Task: estimate the DFT (PBEsol) result for rhombohedral GeTe in R3m (polar rhombohedral structure, in tension along [0001], other stresses relaxed).
Answer: true tensile stress (at 1% tensile strain) 0.47 GPa, true tensile stress (at 2.5% tensile strain) 1.05 GPa, true tensile stress (at 5% tensile strain) 1.86 GPa, true tensile stress (at 7.5% tensile strain) 2.48 GPa, true tensile stress (at 10% tensile strain) 2.88 GPa and true tensile stress (at 11.2% tensile strain) 3.01 GPa

Q: What does r2SCAN meta-GGA give for an ordered alloy with cadmium at a site fraction x = 1/8 on the aluminum sublattice of AlN (aluminum nitride) in P6₃mc (wurtzite, charge-neutral Al₇CdN₈ supercell, space group P3m1, uniaxial tension along [0001], other stress components relaxed)?
A: The true tensile stress (at 1% tensile strain) is 2.64 GPa, the true tensile stress (at 2.5% tensile strain) is 6.61 GPa, the true tensile stress (at 5% tensile strain) is 14.3 GPa, the true tensile stress (at 7.5% tensile strain) is 22.2 GPa, the true tensile stress (at 10% tensile strain) is 29.0 GPa and the true tensile stress (at 12.5% tensile strain) is 33.4 GPa.

Q: What does RPBE give for Ta in Im-3m (under a constant hydrostatic pressure of 4 GPa, in tension along [111], other stresses relaxed, stress and strain counted from the hydrostatic state)?
A: The true tensile stress (at 10% tensile strain) is 12.6 GPa, the true tensile stress (at 12.5% tensile strain) is 14.5 GPa, the true tensile stress (at 15% tensile strain) is 17.1 GPa, the true tensile stress (at 17.5% tensile strain) is 19.5 GPa and the true tensile stress (at 20% tensile strain) is 21.9 GPa.

Q: What does DFT (PBEsol) give for an ordered alloy with aluminum at a site fraction x = 1/4 on the gallium sublattice of GaAs (gallium arsenide) in F4̄3m (P4̄3m Ga₃AlAs₄ cell, zero net charge, [111] tensile loading, transverse and shear stresses relaxed)?
A: The true tensile stress (at 15% tensile strain) is 13.0 GPa, the true tensile stress (at 16% tensile strain) is 13.0 GPa, the true tensile stress (at 17.5% tensile strain) is 12.9 GPa and the true tensile stress (at 20% tensile strain) is 11.3 GPa.

Task: estimate the r2SCAN meta-GGA result for cubic Al in Fm3̄m ([100] tensile test under a steady hydrostatic tensile preload of 2 GPa, otherwise free to deform, stress and strain zeroed after preloading).
Answer: true tensile stress (at 15% tensile strain) 9.97 GPa and true tensile stress (at 17.5% tensile strain) 10.8 GPa

Task: estimate the DFT (PBEsol) result for trigonal SiO₂ in P3₁21 (α-quartz structure, uniaxial tension along [21̄1̄3], all other stress components relaxed) (remark: the indices depend on the axes' setting, which may be turned 180° about c from the usual one).
Answer: true tensile stress (at 12.5% tensile strain) 15.9 GPa, true tensile stress (at 15% tensile strain) 20.7 GPa, true tensile stress (at 17.5% tensile strain) 25.3 GPa, true tensile stress (at 20% tensile strain) 30.0 GPa, true tensile stress (at 22.5% tensile strain) 34.5 GPa and true tensile stress (at 25% tensile strain) 38.7 GPa

Q: What does r2SCAN meta-GGA give for InP in F-43m (in tension along [100], other stresses relaxed)?
A: The true tensile stress (at 30% tensile strain) is 19.9 GPa, the true tensile stress (at 32.5% tensile strain) is 20.4 GPa, the true tensile stress (at 35% tensile strain) is 20.6 GPa, the true tensile stress (at 37.5% tensile strain) is 20.2 GPa and the true tensile stress (at 40% tensile strain) is 19.3 GPa.

Q: What does r2SCAN meta-GGA give for W in Im-3m (in tension along [100], other stresses relaxed)?
A: The true tensile stress (at 15% tensile strain) is 32.5 GPa, the true tensile stress (at 17.5% tensile strain) is 32.2 GPa and the true tensile stress (at 20% tensile strain) is 29.7 GPa.